{"formula": "amorphous SiO₂ capped with amorphous Hf₀.₅Zr₀.₅O₂", "case": "interstitial H (charge -2; spin moment 1 μB; 4.5 Å into the amorphous Hf0.5Zr0.5O2 from the interface; nearest its centre are H at 0.0 Å, Zr at 1.9 Å and Hf at 2.2 Å) in a stack", "xc": "PBEsol on HSE06 geometries", "remark": "atoms' shifts narrowly missed their lab check; one small model of the interface; includes a wider rearrangement of the stack", "defect-induced O 1s core-level binding-energy shift without final-state effects, for an individual atom 3.0 Å from the defect centre [eV]": -0.27, "defect-induced O 1s core-level binding-energy shift without final-state effects, for an individual atom 3.1 Å from the defect centre [eV]": -0.10, "defect-induced ΔE_B(O 1s) (initial state, averaged over 2 atoms 3.3 Å from the defect center, lower of 2 distinct values there) [eV]": -0.24, "initial-state O 1s BE shift due to the defect for the atom with the higher of 2 distinct values 3.3 Å from its center [eV]": 0.11, "initial-state O 1s BE shift due to the defect for the atom with the lower of 2 distinct values 3.5 Å from its center [eV]": -0.60, "initial-state O 1s BE shift due to the defect for the atom with the higher of 2 distinct values 3.5 Å from its center [eV]": -0.33}
{"formula": "cubic cobalt metal", "sg": "No. 225", "case": "atomic O_ads on the (111) face, O* on the fcc site in the middle of the terrace (CN = 3 to terrace Co), one adsorbate per 7.3 Å step length, non-reconstructed (332) vicinal slab, 11.3 Å terraces, close-packed B-step with a triangular microfacet", "xc": "DFT (PBEsol)", "O magnetic moment [Bohr magnetons]": 0.1}
{"formula": "O vacancy near the interface of m-ZrO₂(001) on a-SiO₂", "case": "6.2 Å into the amorphous SiO2 from interface 2, at a site bonded to 2 Si, Fermi level at the VBM of monoclinic ZrO2, against O2 molecules", "xc": "r2SCAN meta-GGA", "remark": "one site in one model; includes a wider rearrangement of the stack; not converged with the cell's size; not checked against measurements", "formation energy of the defect with charge q = +2 [eV]": 1.73}
{"formula": "ScAl7N8", "sg": "Cm", "case": "interstitial Cl, an ordered alloy", "xc": "DD-RSH-CAM", "remark": "a lower state may be missing; a charge may not be stable; the guest may have taken a host atom's site; a further charge may be stable; this method missed its lab check", "highest thermodynamically stable charge state [e]": 3}
{"formula": "Si:O (Fd-3m, [O] = 7.7×10²⁰ cm⁻³, 1.56% of Si sites)", "case": "neutral dopants in a periodic supercell, undoped r2SCAN lattice parameters, C_2v site symmetry, without SOC", "xc": "TASK on r2SCAN geometries", "remark": "not checked against measurements", "ratio of doped to pristine conduction band velocity where E_F would lie with one electron per dopant, corrected for the array's zone folding": 0.93, "conduction-band spectral weight after unfolding, at the energy one electron per impurity atom would reach [%]": 77, "O-derived fraction of the conduction band (CB) at the nominal Fermi level for one electron per impurity [%]": 1.2, "wavefunction weight of the undoped conduction band on the replaced atom, at the nominal Fermi level for one electron per impurity atom [%]": 1.6}
{"formula": "AlN", "sg": "P63mc", "case": "cleavage through a sheet of Ca on Al sites in the (10-10) plane, wurtzite structure, 1.62 Ca per nm² or 1 per 4 primitive cells of the plane, neutral cell, cut between atomic planes 1.79 Å apart, with Al and N outermost on both sides", "xc": "r2SCAN+rVV10 on r2SCAN geometries", "remark": "not checked against measurements", "change in unrelaxed cleavage energy per Ca atom with respect to the pristine crystal [eV]": -2.33, "σ_max of the rigid traction–separation curve (estimated at the r²SCAN peak position) [GPa]": 41.3, "relative change in maximum cleavage stress with respect to the pristine crystal, estimated at the separation where the r²SCAN traction peaks [%]": -9.0}
{"formula": "freestanding (001)-oriented ZrO₂ thin film 6 cation layers thick, cut from the ferroelectric orthorhombic Pca2_1 phase", "case": "polar axis c, 1×2 cell, with 2 × (OH⁻ added on the positive face and H⁺ added on the negative face), doped with 1 N for O and 1 F for O per 53 Å² cell, dopants in the outermost cation layer at the polarization's positive face", "xc": "r2SCAN on r2SCAN+rVV10 geometries", "remark": "not checked against measurements; includes a lasting rearrangement of the host", "ΔE_sol for host + HF + NH₃ → N-doped host + H₂O [eV per N]": 0.162}
{"formula": "hydroxylated monoclinic HfO2(001), with 7.6 bridging OH per nm², then modified (added HF: 0.9 per nm²)", "case": "recoil ejection of F from the surface, fluorine at a depth of 0.08 Å from the slab's highest atom, attached through 1 F–Hf bond, recoiling perpendicularly outward, 0 K, 1.06 nm² cell", "xc": "r2SCAN+rVV10 on r2SCAN geometries", "remark": "not checked against measurements", "rigid dissociation energy for loss of neutral F (no atoms relaxed) [eV]": 7.22}
{"formula": "clean Ge(111) 2×2 surface with Ge adatoms", "case": "neutral Pb atom on Ge's site, 1.66 nm² supercell", "xc": "r2SCAN+rVV10", "remark": "this method missed its lab check", "E_seg (layer 6 → adatom site), negative if favorable [eV]": -1.36, "ΔE_seg(6→1, adatom-capped site), negative = favourable [eV]": -0.66, "ΔE_seg from atomic layer 6 to a threefold site of atomic layer 1 (top layer = 1), negative if favourable [eV]": -0.88, "segregation energy from the sixth atomic layer to the second atomic layer, negative if favourable [eV]": -0.47, "6th-to-3rd-layer segregation energy, negative when segregation is favoured [eV]": -0.23}
{"formula": "amorphous Ga2O3", "case": "reaction Ga-O + HBr → Ga-Br + H-O of one molecule with one Ga-O bond, mean over 3 typical bonds", "xc": "PBE0-D3(BJ) on r2SCAN+rVV10 geometries", "remark": "the same calculation in r2SCAN+rVV10 missed its lab check on reaction energies; a learned potential made the glass; the search is unsure in glasses with a metal; many such bonds gave no path; at some sites the attacked bond doesn't fully break; at some sites it includes a lasting rearrangement of the glass", "energy change on reaction, starting from the free gas and the gas-free glass (negative when favoured) [eV]": 1.34}
{"formula": "cubic boron monoarsenide", "sg": "No. 216", "case": "B-site Cd in the core of the 90° B-core Shockley partial, Burgers vector 1/6⟨112⟩, line along ⟨110⟩, glide plane (111), core structure: glide set, with the double-period reconstruction, one defect per 13.5 Å of line", "xc": "r2SCAN meta-GGA", "remark": "this method missed its lab check in Si", "segregation energy to the dislocation for charge state +1, sign chosen so that positive means attraction [eV]": 2.15, "segregation energy to the dislocation for charge state 0, sign chosen so that positive means attraction [eV]": 1.78}
{"formula": "α-cristobalite SiO₂(101) with 4.9 single silanols per nm², after adding 2.5 HCl per nm²", "case": "one impact of a neutral 25 eV Ar atom, incident along the normal, aimed at a point 0.1 Å from the highest Si atom, on a line that passes 1.16 Å from H 0.5 Å above the top and 0.81 Å from O 0.1 Å below the top, slab at 0 K", "xc": "PBEsol on r2SCAN geometries", "remark": "not checked against measurements; a longer run might end differently; one trajectory, not a mean", "net energy change of the relaxed slab plus any departed species at rest, relative to the pristine slab and the free projectile [eV]": 0.72}
{"formula": "pristine Ir(111) slab", "case": "band of the bend of SiH bonded to three Ir (the higher in wavenumber of 2 such; one mode per cell) at the reacting site after the step SiH3* → SiH2* + H* (earlier: SiH4 dissociates at its bond to H), 1.0 nm² surface cell", "xc": "r2SCAN+rVV10", "remark": "not checked against measurements; one H had left the Si atom beforehand, which the equation doesn't show; the product may have lower forms", "IR intensity per cell from the dynamic dipole normal to the surface [km/mol]": 3.2}
{"formula": "indium gallium oxide (amorphous, 1 In per 5 Ga)", "case": "Ga atom (bonded to 4 O at 1.81 to 1.84 Å), non-defective cell, melt-quench realization 5", "xc": "HSE06 on r2SCAN geometries", "remark": "such values missed their lab check; a learned potential made the glass", "gallium-71 quadrupolar coupling C_Q [MHz]": 10.9}
{"formula": "amorphous InGaZnO₄ bearing 6.9 OH groups per square nanometer", "case": "surface O atom (bonded to Ga and Zn, and to Sn of the adsorbate; 0.7 Å below the adsorbate-free surface's top heavy atom) beside the adsorbed product of the step O-Sn(NMe2)3* + H2O → O-Sn(NMe2)2(OH)* + HNMe2 (earlier: Sn(NMe2)4 binds at O-H and loses NMe2 as HNMe2), surface coverage 0.86 nm⁻²", "xc": "PBEsol ΔSCF on r2SCAN+rVV10 geometries", "remark": "its lab check passed, but had no case like this; one small patch, and a learned potential made the glass; the surface is metastable, as it has a lower form; the product may have lower forms", "E_B(O 1s) (adsorbate-free surface E_vac = 0, calibrated to one experimental line) [eV]": 535.10, "O 1s chemical shift referenced to the substrate's own O 1s line [eV]": 0.46}
{"formula": "H interstitial in amorphous In-Ga-Zn-O (In:Ga:Zn = 1:2:1)", "case": "sample #3, 171 atoms", "xc": "HSE06 (relaxed in HSE06) + transition-state theory with r2SCAN prefactors", "remark": "a learned potential made the glass; the activation energy is too high, to judge by measurements", "common logarithm of the defect's diffusion coefficient in cm² s⁻¹, charge state +1, 100 °C": -17.7, "common logarithm of the defect's diffusion coefficient in cm² s⁻¹, charge state +1, 200 °C": -14.1, "common logarithm of the defect's diffusion coefficient in cm² s⁻¹, charge state +1, 300 °C": -11.8}